Simulation summary

[r2SCAN meta-GGA] CaNiGe₂ (No. 63): volume = 18.2 Å³/atom